DFT results

[DD-PBE0 on HSE06 geometries] wurtzite zinc(II) oxide (space group P6_3mc, No. 186), K incorporated on the Zn sublattice, charge 0, spin 1/2, about Cs symmetry, nucleus: Zn with 4 O at 1.95 to 1.98 Å, 4.67 Å from the atom with the most spin, mean of 2 alike (remark: the isotropic part lacks core polarization): ⁶⁷Zn isotropic hyperfine interaction A_iso = -2.42 MHz, ⁶⁷Zn anisotropic hyperfine constant b (A∥ = a + 2b) = 0.54 MHz